Computed values

| Crystal | System | Method | Remark | Result |
|---|---|---|---|---|
| corundum (Al2O3) | scandium dopant on an aluminum site, charge state -1, 1 unpaired electron | HSE06 hybrid DFT | - | on-site spring constant k_min of scandium in the most compliant direction 15.6 eV/Å²; on-site IFC of Sc (intermediate axis) 22.9 eV/Å²; on-site IFC of Sc (stiffest axis) 25.7 eV/Å² |
| N migration (outward) at ZrSi2(021) (Si termination) | cell axes with c < a < b, adsorbed N at 9.8 nm⁻² (6/cell), least-bound atom only, rest left on the surface, outward from its best site 2.58–5.16 Å into the slab to its best site in the top 2.58 Å | r2SCAN+rVV10 + harmonic transition-state theory on rescaled rev-vdW-DF2 geometries and vibrations | not checked against measurements; the layer reconstructs the surface, and other reconstructions may be lower | log10 k (k in s⁻¹) at 200 °C 6.7; log10 k (k in s⁻¹) at 300 °C 7.8; log10 k (k in s⁻¹) at 400 °C 8.6 |